| crystal | symmetry | theory | result |
|---|---|---|---|
| Sr2SnWO6 | P21 | r2SCAN+rVV10 | magnetic moment 0.00 μB per atom |
| Ba2Cu2Se3 | P1 | r2SCAN | density 5.10 g/cm³; energy above competing phases 93 meV/atom; cohesive energy 4.12 eV/atom |